[DFT (r2SCAN)] Zr6AuGa (Pm-3): σ_abs/V for a small spherical nanoparticle in water at λ = 400–700 nm = 15 μm²/μm³, σ_abs/V for a small spherical nanoparticle in water at λ = 700–1350 nm = 3.1 μm²/μm³
[r²SCAN+rVV10] La4PS3 (Pm-3m): σ_abs/V for a small spherical nanoparticle in water at λ = 400–700 nm = 19 μm²/μm³, σ_abs/V for a small spherical nanoparticle in water at λ = 700–1350 nm = 30 μm²/μm³